- Co4NiPt2Cu5 (space group Pmm2): DFT-r2SCAN (remark: doubtful: it includes the strain energy of another functional's geometry) energy of mixing from Co4Ni3Cu5 and Co4Pt3Cu5 in the Pmm2 structure -11.10 meV/atom